Calculated properties

## Si at the Σ9 (114)[1$\bar{1}$0] symmetric tilt grain boundary in fcc Ir, solute in place of Ir, solute density per area 3.19 nm⁻²
r2SCAN + Landauer transport results
remark: this method missed its lab check on pure metals' clean boundaries; a lower structure may exist; may not be converged
increase in resistance-area product over the clean boundary: 0.079 fΩ m²
resistance–area product (RA): 0.629 fΩ m²
mean electron reflectivity: 56.3 %
area-normalised Landauer conductance, G/A: 0.8956 ×10¹⁵ S/m²